Computed values

According to ωB97M-V//ωB97X-D3(BJ), the BF + I channel of gas-phase BFI dissociation (remark: not checked against measurements) has a ΔE_diss(0 K) of 1.08 eV.
According to LAK with a full core hole on r2SCAN geometries, an O atom (neighbours Ga at 1.81 Å (which has 4 O), Zn at 1.87 Å (4 O), In at 2.27 Å (6 O)) in non-crystalline In–Ga–Zn oxide with [In]:[Ga]:[Zn] = 3:1:2 (quenched sample #3, defects: none, rearranged to lower energy, broadening: 1 eV, energy calibration: measured ZnO peak) (remark: not checked against measurements; a learned potential made the glass) has an oxygen K-edge photoabsorption cross section at peak 1 of 2 of 0.90 Mb and an O K-edge XANES peak height (absolute cross section, 2nd of 2 peaks) of 0.50 Mb.
At the DFT (PBEsol) level, wurtzite AlN doped with 33.3% Sc on the cation sites ((0001) thin film under -3% biaxial strain, one quasirandom Al32Sc16N48 supercell, monodomain state) (remark: not checked against measurements) shows a piezoelectric coefficient e33 of 1.56 C m⁻², a piezoelectric coefficient e31 of -0.79 C m⁻², a piezoelectric coefficient e15 of -0.48 C m⁻² and an effective thin-film piezoelectric coefficient e31,f of -1.58 C m⁻².
According to DD-RSH-CAM, an iodine substitutional on silicon in FeSi-type ruthenium monosilicide (remark: a charge may not be stable; a further charge may be stable; this method missed its lab check) has an upper limit of the stable charge-state range of 3 e.
According to r2SCAN+rVV10, anatase TiO2 with 1 Sr for Ti and 2 F for O in 8 formula units (lowest arrangement found, stress-free, space group P-42m, the ideal anatase cell's axes a ≤ b) (remark: not checked against measurements) has a cell length a of 3.788 Å, a length of lattice vector b of 3.788 Å, a cell parameter along the c axis of 10.514 Å and a cell volume divided by the number of formula units of 37.71 Å3.
According to PBEsol + transition-state theory with r2SCAN vibrations, CoSi in P213 (0.2 at.% excess Si) (remark: the same calculation in r2SCAN missed its lab check on diffusion in compounds; a lower path may exist) has an activation energy for net-transport (not tracer) diffusion of Si at 300 °C of 4.29 eV.
According to LAK on r2SCAN geometries, an O atom (bonded to 2 Ga and 1 Zn; 3.66 Å from the defect) at an O vacancy holding one H (charge +1; as H on metal; the missing O was bonded to 1 In and 2 Ga; nearest metals Ga at 1.9 Å, Ga at 1.9 Å, In at 2.7 Å, Zn at 3.4 Å and In at 3.5 Å) in non-crystalline In–Ga–Zn oxide with [In]:[Ga]:[Zn] = 1:3:2 (remark: such values missed their lab check; a learned potential made the glass) has a ¹⁷O quadrupolar coupling constant C_Q of 5.22 MHz.
According to r2SCAN+rVV10, a surface Ga atom (bonded to 3 O, and to C of the adsorbate; 2.2 Å below the adsorbate-free surface's top heavy atom) beside intact adsorbed CO on amorphous InGaZnO4 with 6.9 OH per nm² (coverage 0.86 per nm²) (remark: one small patch, and a learned potential made the glass; the surface is metastable, as it has a lower form; at best metastable, as a reacted form is lower; a bond of the surface opens) has a minimum bond distance r_min(Ga–O) of 1.82 Å, a longest Ga–O bond length of 1.91 Å and a d(Ga–C_ads) of 2.00 Å.
At the r2SCAN+rVV10 level, P42/nmc tetragonal Hf0.5Zr0.5O2 containing 3.12% silicon on the metal sites (fully relaxed, single Zr16Hf15SiO64 SQS) (remark: not checked against measurements) shows an orientationally averaged ε∞ of 4.89.
At the RPBE level, S substituting for Si at the coincidence interface of C54 TiSi2(001) with Ta-terminated WC-type TaN(0001) (interfacial area of 1.38 nm² per solute, 7:19 surface-cell matching, rotated 4.2°, strains of -1.2% and -1.8% applied to TaN, a the shortest and c the longest lattice axis) (remark: the same calculation in r2SCAN missed its lab check; an idealized interface, with no sites tried inside the TaN; the conductor would break within itself first) shows a Rice-Wang ΔW_sep per solute, solute retained on the cleaved TaN surface (< 0 embrittling) of -1.94 eV.
At the scalar-relativistic r2SCAN level, an isolated pair of neutral Rh and Au atoms (lowest electronic state found, positive if the Au end is positive) shows an electric dipole moment μ(r = 0.4 Å) of 0.14 D, an electric dipole moment μ(r = 0.45 Å) of -1.08 D, an electric dipole moment μ(r = 0.5 Å) of -3.81 D, an electric dipole moment μ(r = 0.6 Å) of -2.70 D, an electric dipole moment μ(r = 0.7 Å) of -2.92 D and an electric dipole moment μ(r = 0.8 Å) of -1.15 D.
At the CCSD(T)//PBE0-D3(BJ) level, the gas-phase reaction WF4(OH)2 → WF3(OH)2 + F shows a bond strength as the dissociation enthalpy at T = 298 K of 453.0 kJ mol⁻¹.